Task: estimate the SevenNet-0 (machine-learned potential) result for monoclinic NiPd2Sb4 (Cm).
Answer: Debye temperature from elastic wave velocities 109.2 K

Task: estimate the HSE06@PBE result for the (001) facet of cubic ZrOS (8.5 Å film).
Answer: calculated band gap 3.26 eV